Computed values

GePtTe (P213) by r2SCAN+rVV10 -> D_calc 10.64 g/cm3, decomposition energy ΔE_d (compound minus competing phases) 24 meV atom⁻¹, cohesion energy 4.71 eV per atom
B3Re4Ta2 (Ima2) by r2SCAN+rVV10 -> D_calc 17.42 g/cm3, decomposition energy ΔE_d (compound minus competing phases) 137 meV atom⁻¹, cohesion energy 7.91 eV per atom, DOS(E_F) 0.47 per eV per atom
Ca3S5Sc2 (C2/m) by r2SCAN+rVV10 -> D_calc 3.04 g/cm3, decomposition energy ΔE_d (compound minus competing phases) 50 meV atom⁻¹, cohesion energy 5.35 eV per atom, DOS(E_F) 0.37 per eV per atom
Fe4Ge2Mn5Se5 (I4/mmm) by DFT (r2SCAN) -> D_calc 6.05 g/cm3, decomposition energy ΔE_d (compound minus competing phases) 108 meV atom⁻¹, cohesion energy 3.96 eV per atom, DOS(E_F) 0.18 per eV per atom
CoIr2MgSb3TaV (Cc) by DFT (r2SCAN) -> D_calc 10.55 g/cm3, decomposition energy ΔE_d (compound minus competing phases) 13 meV atom⁻¹, cohesion energy 5.05 eV per atom
Al3CoCu (P3m1) by DFT (r2SCAN) -> D_calc 4.86 g/cm3, decomposition energy ΔE_d (compound minus competing phases) 9 meV atom⁻¹, cohesion energy 4.25 eV per atom, DOS(E_F) 0.26 per eV per atom
Co5Hf (P6/mmm) by DFT (r2SCAN) -> D_calc 10.30 g/cm3, decomposition energy ΔE_d (compound minus competing phases) 89 meV atom⁻¹, cohesion energy 5.07 eV per atom, DOS(E_F) 1.04 per eV per atom
HfMgSe2 (P63/mmc) by r2SCAN+rVV10 -> D_calc 7.64 g/cm3, decomposition energy ΔE_d (compound minus competing phases) 116 meV atom⁻¹, cohesion energy 4.78 eV per atom
Tm3S4 (I4/mmm) by r2SCAN+rVV10 -> D_calc 6.83 g/cm3, DOS(E_F) 0.211 per eV per atom
TbBiV2W2O12 (Pc) by r2SCAN+U -> D_calc 7.93 g/cm3, decomposition energy ΔE_d (compound minus competing phases) -1 meV atom⁻¹
HV2 (P42/mnm) by r2SCANh -> D_calc 5.99 g/cm3
pyrite-type O2Zn by r2SCAN+rVV10 -> D_calc 5.65 g/cm3, decomposition energy ΔE_d (compound minus competing phases) 185 meV atom⁻¹, cohesion energy 3.41 eV per atom; vs expt.: density = 5.5 g/cm³